| Compound | Space group | Method | ΔE(VB1–VB2) [eV] |
|---|---|---|---|
| orthorhombic Na2ZnRhF7 | Imma, No. 74 | r2SCAN meta-GGA | 0.00 |
| monoclinic K3NpO4(O2) | P2_1/c, No. 14 | r2SCAN meta-GGA | 0.00 |